Calculated properties

With HISS, we obtain for RbKMoCl4Br2 in C2 (remark: doubtful: the cell and its end members may not have kept one structure) an enthalpy of mixing ΔH_mix from the C2/m end members K2MoCl4Br2 and Rb2MoCl4Br2 of 1.435 meV atom⁻¹.